formula & space group & system & functional & remark & mean distance from the P site to its first shell of neighbours [Å] \\
\hline
monoclinic In$_4$GaBP$_6$ & Cm & - & DFT (r2SCAN) & doubtful: the result may have an error that comes from the set-up or the analysis & 2.415 \\
InVP2Cl2 & Cm & - & PBE+D3(BJ) & - & 2.451 \\
monoclinic GaAl$_2$BP$_4$ & Pm & - & DFT-PBE & - & 2.253 \\
AlB3P4 & C2/m & - & rVV10 & - & 1.902 \\
monoclinic ScBP$_2$ & Cm & - & DFT-PBE & - & 2.174 \\
Sc2P2SeS3Te2 & - & sheet & DFT-PBEsol & doubtful: the result may have an error that comes from the set-up or the analysis & 2.656 \\
monoclinic Ga$_2$AlBP$_4$ & Cm & - & DFT (r2SCAN) & doubtful: the result may have an error that comes from the set-up or the analysis & 2.234 \\
GaY2BP4 & Pm & - & DFT-PBEsol & - & 2.147 \\
monoclinic Ga$_7$BP$_8$ & Pm & - & DFT (r2SCAN) & - & 2.276 \\
rhombohedral ordered K$_{0.5}$Na$_{0.5}$PO$_3$ & R3 & - & DFT-PBE & doubtful: the result may have an error that comes from the set-up or the analysis & 1.736 \\
monoclinic ordered Sn$_{0.5}$Ge$_{1.5}$SiP$_4$ & Pm & - & DFT-PBEsol & - & 2.320 \\